Calculated properties

At the r2SCAN meta-GGA level, B<sub>2</sub>CoMn<sub>3</sub> in No. 42 (fixed PdMn<sub>3</sub>B<sub>2</sub> cell) shows a lowest zone-centre optic mode frequency (negative when imaginary) of -244.0 cm-1.

According to r²SCAN+D3(BJ)-ATM, K<sub>3</sub>ORb<sub>3</sub>Te<sub>2</sub> in No. 42 has a lowest zone-centre optic mode frequency (negative when imaginary) of 36.09 cm-1, a mean electronic dielectric constant ε<sub>∞</sub> of 3.857 and a directionally averaged long-wavelength refractive index of 1.964.

At the r2SCAN meta-GGA level, Ga<sub>2</sub>Ni<sub>3</sub>Zn in No. 164 shows a phonon-induced electrical resistivity parallel to the basal plane at 300 K of 9.594 micro-ohm cm, a phonon-limited electrical resistivity ρ<sub>c</sub> at 300 K of 9.798 micro-ohm cm, a λ of 0.420 and an electron mean free path at 300 K of 9.790 nm.

According to HISS, InPbSb2 in R-3m (remark: without LO-TO splitting) has a highest optical phonon frequency at Γ of 108 cm-1.